{"formula": "a-Ga2O3", "case": "Ga atom (bonded to 4 O; 3.60 Å from the defect) at interstitial H (charge -1; as H on metal; nearest metals Ga at 1.6 Å, Ga at 2.8 Å, Ga at 2.9 Å, Ga at 3.0 Å and Ga at 3.2 Å)", "xc": "r²SCAN", "remark": "not checked against measurements; a learned potential made the glass; usually not the lowest form at this charge; without the cell's charged background, about 0.2 eV higher per unit of positive charge; with the core hole its sign may differ", "initial-state Ga 1s binding-energy shift (relative to its element's mean in the defect-free film) [eV]": 0.36, "initial-state Ga 1s binding-energy shift (relative to the same atom without the defect) [eV]": 0.02}
{"formula": "low-density amorphous structure of InGaZnO4 at 5.53 grams per cubic centimetre", "case": "Ga atom (neighbours O at 1.80, 1.89 and 1.90 Å; H at 1.58 Å; nearest metal In at 3.05 Å; 1.58 Å from the defect) at an O vacancy holding one H (charge +1; as H on metal; the missing O was bonded to 1 In, 2 Ga and 1 Zn; nearest metals Ga at 1.7 Å, In at 2.5 Å, Ga at 2.6 Å, Zn at 2.7 Å and Ga at 3.4 Å)", "xc": "r²SCAN", "remark": "not checked against measurements; a learned potential made the glass; without the cell's charged background, about 0.2 eV higher per unit of positive charge; with the core hole its sign may differ", "initial-state Ga 1s binding-energy shift (relative to its element's mean in the defect-free film) [eV]": -0.17, "initial-state Ga 1s binding-energy shift (relative to the same atom without the defect) [eV]": -0.06}
{"formula": "amorphous In-Ga-Zn oxide (In:Ga:Zn = 1:4:1)", "case": "Ga atom (bonded to 6 O; to 5 O without the defect; 3.53 Å from the defect) at interstitial H (charge -1; as a hydroxyl; nearest metals Ga at 2.4 Å, Ga at 2.4 Å, Ga at 2.4 Å, Ga at 2.5 Å and Ga at 2.8 Å)", "xc": "r²SCAN", "remark": "not checked against measurements; a learned potential made the glass; it may ionize in a larger cell; metals trap two of the electrons, and in HSE06 such forms are almost never as stable as charge +1; without the cell's charged background, about 0.2 eV higher per unit of positive charge; with the core hole its sign may differ", "initial-state Ga 1s binding-energy shift (relative to its element's mean in the defect-free film) [eV]": -0.04, "initial-state Ga 1s binding-energy shift (relative to the same atom without the defect) [eV]": -0.21}
{"formula": "amorphous In-Ga-Zn oxide (In:Ga:Zn = 1:1:2)", "case": "Ga atom (bonded to 4 O; 3.47 Å from the defect) at an O vacancy (charge +2; the missing O was bonded to 1 In, 1 Ga and 2 Zn; nearest metals Zn at 2.4 Å, Zn at 2.4 Å, Ga at 2.6 Å, Zn at 3.3 Å and Ga at 3.4 Å)", "xc": "r²SCAN", "remark": "not checked against measurements; a learned potential made the glass; includes a lasting rearrangement of the glass; without the cell's charged background, about 0.2 eV higher per unit of positive charge; with the core hole its sign may differ", "initial-state Ga 1s binding-energy shift (relative to its element's mean in the defect-free film) [eV]": -0.52, "initial-state Ga 1s binding-energy shift (relative to the same atom without the defect) [eV]": -0.21}